Calculated properties

formula	space group	system	method	remark	result
TiVS4	No. 10	-	rVV10	-	density of states within about 0.4 eV of the Fermi level 0.522 states/eV per atom; spin polarisation near the Fermi level 51.74 %; largest spin moment on one atom 0.904 μB
SbTe2Se3	Pm	-	WC	-	density of states within about 0.4 eV of the Fermi level 0.449 states/eV per atom
Ta8CuRuRh2	No. 139	-	HSE06 hybrid DFT	-	density of states within about 0.4 eV of the Fermi level 0.603 states/eV per atom
AgAl4Si	No. 141	-	BLYP	-	density of states within about 0.4 eV of the Fermi level 0.302 states/eV per atom
NbNS	No. 14	-	r2SCAN meta-GGA	-	density of states within about 0.4 eV of the Fermi level 0.351 states/eV per atom
NbZnPt2	P4/mmm	-	r2SCAN meta-GGA	-	density of states within about 0.4 eV of the Fermi level 0.795 states/eV per atom; highest zone-centre vibration of the computed cell 232.9 cm⁻¹; energy of mixing from NbPt and ZnPt in the P4/mmm structure 263.4 meV/atom
Co3Nb2O8	No. 2	-	vdW-DF-cx	-	density of states within about 0.4 eV of the Fermi level 0.615 states/eV per atom; spin polarisation near the Fermi level -96.55 %; largest spin moment on one atom 2.536 μB
WCo3	No. 139	-	r2SCAN meta-GGA	-	density of states within about 0.4 eV of the Fermi level 0.740 states/eV per atom; spin polarisation near the Fermi level -28.92 %; largest spin moment on one atom 1.455 μB
HfTiVInC	No. 47	-	r2SCAN+SOC	-	density of states within about 0.4 eV of the Fermi level 0.662 states/eV per atom
GeTe2	No. 14	in the SiTe2 lattice	DFT-LDA	-	density of states within about 0.4 eV of the Fermi level 0.229 states/eV per atom
PbSi7C2Ge6	No. 44	-	BEEF-vdW	-	density of states within about 0.4 eV of the Fermi level 0.211 states/eV per atom
AgAuAl2	No. 99	-	MS2	-	density of states within about 0.4 eV of the Fermi level 0.266 states/eV per atom
NiPd2Cu3P6	No. 148	-	HSE06 hybrid DFT	-	density of states within about 0.4 eV of the Fermi level 0.270 states/eV per atom; highest zone-centre vibration of the computed cell 344.1 cm⁻¹; energy of mixing from NiCuP2 and PdCuP2 in the P-3m1 structure 10.75 meV/atom
ZrTa2Pd3Zn6	Imm2	-	vdW-DF-cx	-	density of states within about 0.4 eV of the Fermi level 0.323 states/eV per atom
BaAgGe3	No. 42	-	r2SCAN+SOC	-	density of states within about 0.4 eV of the Fermi level 0.268 states/eV per atom
Pd3O4	Cmmm	-	HSE06 hybrid DFT	-	density of states within about 0.4 eV of the Fermi level 0.307 states/eV per atom; highest zone-centre vibration of the computed cell 579.3 cm⁻¹
Sc4Mo4Sn3Ge	No. 107	in the Sc4Nb4Sn3Ge lattice	r2SCAN+SOC	-	density of states within about 0.4 eV of the Fermi level 0.820 states/eV per atom
MgCuCd2Se4	I-42m	-	DFT (PBEsol)	-	density of states within about 0.4 eV of the Fermi level 0.578 states/eV per atom; shear modulus (Hill average) 11.12 GPa; Young's modulus (Hill average) 31.27 GPa; elastic constant C11 64.04 GPa; elastic constant C12 50.89 GPa; elastic constant C13 51.20 GPa
Ga2Al4N3As3	No. 8	-0.8% uniaxial strain parallel to [100]	DFT-LDA	-	density of states within about 0.4 eV of the Fermi level 0.074 states/eV per atom; energy relative to the unstrained cell 0.339 meV/atom; uniaxial stress, positive in tension -0.935 GPa
Zr3TiPd2	Amm2	-	DFT-LDA	-	density of states within about 0.4 eV of the Fermi level 0.789 states/eV per atom
Au4In2Sn3BiSb2	No. 121	-	r2SCAN meta-GGA	-	density of states within about 0.4 eV of the Fermi level 0.408 states/eV per atom; highest zone-centre vibration of the computed cell 140.1 cm⁻¹; energy of mixing from Au2InSn2Sb and Au2InBi2Sb in the P-4m2 structure -2.713 meV/atom
TaPd2Zn	No. 69	-	DFT (PBEsol)	doubtful: it relaxed to a cell whose proportions differ from the given one's by over 8%	density of states within about 0.4 eV of the Fermi level 0.751 states/eV per atom; highest zone-centre vibration of the computed cell 219.5 cm⁻¹
LuCoC2	No. 38	-	DFT (PBEsol)	-	density of states within about 0.4 eV of the Fermi level 0.424 states/eV per atom; highest zone-centre vibration of the computed cell 1327 cm⁻¹
TaMnPt2	Fmmm	-	rev-vdW-DF2	-	density of states within about 0.4 eV of the Fermi level 0.636 states/eV per atom; spin polarisation near the Fermi level -27.47 %; largest spin moment on one atom 2.858 μB